SrAg2Al2 (No. 129) by r2SCAN+SOC → density of states within about 0.2 eV of the Fermi level 0.464 states/eV per atom